Simulation summary

With SevenNet-0 (machine-learned potential), we obtain for ordered InP₀.₆As₀.₄ (No. 166) (remark: without LO-TO splitting) an ω_max(Γ) of 201 1/cm.